Computed values

Task: estimate the SevenNet-0 (machine-learned potential) result for Ta2NbVN4 (space group P-6m2).
Answer: bulk modulus 332 GPa

Task: estimate the SevenNet-l3i5 (machine-learned potential) result for La3Ag2NiGaSn2 (space group Amm2).
Answer: bulk modulus 53 GPa